DFT results

DD-PBE0 on HSE06 geometries gives the zirconium–nitrogen complex (Zr_Hf–N_i) in monoclinic HfO2 (charge 0, spin 1/2, about C1 symmetry, nucleus: Hf with 7 O at 2.07 to 2.29 Å and 1 N at 2.21 Å, 2.21 Å from the atom with the most spin) (remark: this charge is never the stable one) a net spin within the atom's Voronoi cell of -0.008 electrons.